Simulation summary

r²SCAN+D3(BJ)-ATM run on Ge2SSe3 in C2, No. 5 finished: formation enthalpy = -0.3 eV per atom
r²SCAN+rVV10 run on Na3TaS2Se2 in Fmm2, No. 42 finished: V/N = 24 Å3/atom
LDA (VWN) run on Cs2SrMgBi2 in P-4m2, No. 115 finished: calculated E_gap = 0.5 eV
AM05 run on ZrNi6Si4 in P-6m2, No. 187 finished: V/N = 12 Å3/atom
PBEsol run on Ta2CuAl3 in R-3m, No. 166 finished: lowest zone-center optical phonon frequency (negative if imaginary) = 124.0 cm^-1
MACE-MPA-0 (machine-learned potential) run on CrCo2 in Immm, No. 71 finished: θD^el = 565.0 K
HSE06 run on BaCaCu in P4/nmm, No. 129 finished: calculated E_gap = 0.0 eV
SevenNet-0 (machine-learned potential) run on Mn3AuN in P-4m2, No. 115 (remark: doubtful) finished: highest phonon frequency at q = 0 for the cell used in the calculation = 492.4 cm^-1
PET-OMat-S (machine-learned potential) run on Sr2Zn3Ge in Pmm2, No. 25 finished: lowest zone-center optical phonon frequency (negative if imaginary) = 65.92 cm^-1
SCAN+rVV10 run on LuAl in Pm-3m, No. 221, +1.6% uniaxial strain along [001] finished: electronic density of states near the Fermi level (within about 0.2 eV) = 0.363 states/eV per atom, average Fermi velocity = 6.743 10⁵ m/s, strain energy = 1.434 meV per atom, longitudinal stress in uniaxial tension (+) or compression (−) = 1.393 GPa
PBEsol+DMFT run on YZrNb2Ge2 in P4mm finished: highest long-lived on-site d-electron moment in the paramagnetic (PM) phase = 0.055 Bohr magnetons, largest equal-time local magnetic moment of any d shell = 1.723 Bohr magnetons, quasiparticle mass renormalization = 1.050
PET-OMAD-S (machine-learned potential) run on NbRuGe in P-6m2, No. 187 finished: bulk modulus = 208 GPa
PBEsol run on AlNiP in I4/mmm (remark: without LO-TO splitting) finished: highest optical phonon frequency at Γ = 429 cm^-1
PET-MAD-S 1.6 (machine-learned potential) run on V5W3 in Cmmm, No. 65 finished: formation enthalpy = -0.1 eV per atom
MS-B86bl run on Co7Ge in Fm-3m finished: electronic density of states near the Fermi level (within about 0.2 eV) = 0.463 states/eV per atom, electron spin polarization in an energy window around EF = -16.14 %, maximum spin magnetic moment on a single atom = 1.701 Bohr magnetons
LDA (VWN) run on rock-salt strontia in Fm-3m, No. 225, at 12 GPa (remark: doubtful) finished: harmonic mean of the directional hole effective masses = 0.940 m0
PBEsol run on Sc2GeTe in R3m finished: bulk modulus = 73 GPa
PBEsol run on TiRhCuGa in F-43m, No. 216 finished: formation enthalpy = -0.5 eV per atom
BEEF-vdW run on Mn2FeIn in P4/mmm (remark: doubtful: it relaxed to a cell whose proportions differ from the given one's by over 8%; without LO-TO splitting) finished: highest optical phonon frequency at Γ = 244 cm^-1
PBEsol run on Cd6TeSe5 in P31m finished: V/N = 29 Å3/atom
PBEsol run on Ge3Si11 in R3m, No. 160 finished: V/N = 21 Å3/atom
r2SCAN run on Cs2BaCa2Se4 in C2/m, No. 12 finished: formation enthalpy = -1.9 eV per atom
r2SCAN run on Ta3Pd2 in I4/mmm finished: room-temperature resistivity = 20 μΩ-cm
r2SCAN run on ZrTa2PdZn2 in I4mm finished: electronic density of states near the Fermi level (within about 0.4 eV) = 0.783 states/eV per atom, highest phonon frequency at q = 0 for the cell used in the calculation = 225.2 cm^-1